First-principles data

| Crystal | Space group | System | Theory | Remark | Result |
|---|---|---|---|---|---|
| BaSrHf2O6 | Fm-3m | - | MACE-MPA-0 (machine-learned potential) | - | formation energy -3.52 eV/atom |
| anti-CdCl2-type Cs2O | R-3m | -2.25% (0001) biaxial strain | PBEsol | without LO-TO splitting | top zone-centre optical mode 306 cm⁻¹ |